PBEsol gives the band of the skeletal bend at CH bonded to two C and Hf (mixed with the skeletal bend at Hf bonded to five C and three N; bend of CH bonded to two C and Hf; the higher in wavenumber of 2 such; 2 modes per cell) at the reacting site after the step N-H* + HfCp(NMe2)3 → N-Hf(C5H5)(NMe2)2* + HNMe2 on β-Si3N4(0001) with 6.0 NH2/nm² and 6.0 NH/nm² (1.5 nm² supercell) (remark: not checked against measurements; the product may have lower forms; rough, from few k-points) an absolute IR intensity A per cell (E ∥ surface, both directions summed) of 2.1 km/mol.